DFT results

With r²SCAN+rVV10, we obtain for H2 adsorbed on bare Mo(110) (1.12 nm² cell) a shortest distance from the molecule's H to the surface's Mo of 1.88 Å, an elongation of the molecule's most stretched H-H bond on adsorption of 17 % and a net Bader charge of the adsorbed molecule of -0.17 e.

Calculations on H2 adsorbed on amorphous SiO2 with 4.1 OH per nm², carrying the product of O-H* + Mo(NMe2)4 → O-Mo(NMe2)3* + HNMe2 (1.45 nm² cell) with r²SCAN+rVV10 (remark: one patch of a glass that a learned potential made; the adsorbed molecule has a nearly broken bond; the slab has a lower form) yield a shortest distance from the molecule's H to the surface's Mo of 1.76 Å, an elongation of the molecule's most stretched H-H bond on adsorption of 23 % and a net Bader charge of the adsorbed molecule of -0.16 e.